When Na2Mn2Si2O7 in P21/c, no. 14 is calculated with r2SCAN+U, the density is 3.23 g/cc and the energy above the convex hull of competing phases is 3 meV/atom.
When the ErRhP (2 1 0) surface in Pnma, no. 62 is calculated with r²SCAN, the γ_surf is 1.28 J m⁻².